Crystal & Space group & System & Method & Remark & Result & experiment \\
\hline
Zr$_{23}$TiO$_{24}$N$_{16}$ & Pmm2 & - & r²SCANh & - & atomic volume 14.1 A^3/atom & - \\
CsTmZrSe$_{4}$ & P$\bar{1}$ & - & r²SCAN+rVV10 & - & E$_{f}$ -1.86 eV/atom & - \\
Ca$_{3}$Pr$_{4}$C$_{2}$Br$_{10}$ & P$\bar{1}$ & - & r²SCAN+rVV10 & - & E$_{f}$ -1.78 eV/atom & - \\
RbLi4AsI2 & P4/mmm & - & HSE06 & - & calculated band gap 2.37 eV & - \\
NiGe$_{2}$O$_{6}$ & P4$_{2}$/mnm & - & r2SCAN & - & magnetization M 0.00 Bohr magnetons per atom & - \\
Sn$_{2}$IrO$_{6}$ & Cmmm & - & r2SCAN & the magnetic order is undecided & magnetization M 0.03 Bohr magnetons per atom & - \\
Ba$_{7}$BiCu$_{4}$Ir$_{4}$O$_{24}$ & P4$_{2}$ & - & r²SCAN+U & - & incompressibility 114 GPa & - \\
Y$_{5}$N$_{6}$ & I4/mmm & - & r2SCAN & - & atomic volume 14.2 A^3/atom & - \\
Ni$_{3}$Pt & P6$_{3}$/mmc & - & r2SCAN & - & largest site-resolved magnetic moment 0.88 μB; μ$_{0M}$ 0.69 T; unsigned degree of spin polarisation at E$_{F}$ 69 %; min(E$_{non}$-FM) − E$_{FM}$ 48 meV per magnetic atom & Ni0.75Pt0.25 (alloy): saturation moment per atom 0.44 μB \\
NaMg$_{4}$Ta$_{9}$Zn$_{2}$B$_{24}$ & P6/mmm & - & r2SCAN & - & incompressibility 86 GPa & - \\
KC$_{2}$PO$_{4}$N$_{4}$H$_{6}$ & Fdd2 & (110) surface & r2SCAN & - & IP 6.53 eV & - \\
GaZrF7 & P21 & - & HSE06 & - & calculated band gap 8.28 eV & - \\
Cs2AgYCl6 & Fm-3m & (110) surface, against: InP & r²SCAN+rVV10 & about 1.4 eV less on a face of like energy & ionisation potential from a semi-local functional 6.76 eV; electron affinity E$_{ea}$ calculated with a semilocal XC functional 2.31 eV & - \\
La$_{3}$CuO$_{3}$Se$_{2}$ & P4/nmm & - & r2SCAN & - & magnetization M 0.00 Bohr magnetons per atom & - \\
HgCd4Te5 & R3m & (11-20) surface & HSE06, as a correction to r²SCAN+rVV10 & - & HSE06 ionisation potential (IP) for the lowest-energy facet 5.51 eV; E$_{vac}$ − E$_{C}$ (HSE06) 4.38 eV & - \\
RaBe$_{13}$ & Fm$\bar{3}$c & - & r2SCAN & - & E$_{f}$ 0.12 eV/atom & - \\
HfTe$_{4}$ & P4/mcc & (110) surface & r²SCAN+rVV10 & - & γ$_{surf}$ 0.29 J/m^2 & - \\
ZnAu$_{2}$SiSe$_{4}$ & I$\bar{4}$ & - & r2SCAN & - & density 7.02 g/cm³; energy above the convex hull of competing phases 139 meV atom⁻¹; energy of cohesion 3.19 eV/atom & - \\
AgCu$_{2}$O$_{4}$ & P2$_{1}$ & (110) surface & r2SCAN & - & γ$_{surf}$ 0.95 J/m^2 & - \\
Ho$_{3}$Sc$_{2}$Ga$_{3}$O$_{12}$ garnet & - & - & r2SCAN & - & hydrogenic donor binding energy 33.95 meV; effective donor Bohr radius a$_{D}$ 14.0 Å; static dielectric constant for point-charge screening 15.1 & - \\
Rh2O3(II)-type Ga$_{2}$O$_{3}$ & - & - & HSE06 & - & calculated minimum direct energy gap 4.46 eV & Ga2O3 (β, C2/m): smallest direct gap 4.9 eV (ARPES) \\
Zr$_{6}$Ni$_{7}$Sn$_{6}$ & C222 & (110) surface & r2SCAN & - & γ$_{surf}$ 1.97 J/m^2 & - \\
chalcopyrite AgAlS$_{2}$ & - & (110) surface, slab: large & the study of adsorption in HSE06+D4 (starting from r²SCAN's structures) & - & CO adsorption energy (HSE06+D4) -0.65 eV & - \\
Ce2Ta2C3 & C2/m & (31-1) surface & PBEsol & - & work function φ 2.97 eV & - \\